Simulation summary

crystal; space group; case; method; phonon thermal conductivity (κph) [W/(m·K)]; lattice thermal conductivity κl in the absence of isotopic disorder [W/(m·K)]; κL at 100 nm grain size [W/(m·K)]; lattice thermal diffusivity αL [mm²/s]; ρc_v [MJ/(m³ K)]; heat-capacity-weighted anharmonic phonon linewidth as a percentage of frequency
MnP2O8; C2/c; temp. 300 K; r2SCAN+U; 8.9; 8.9; 6.2; 4.3; 2.09; 1.2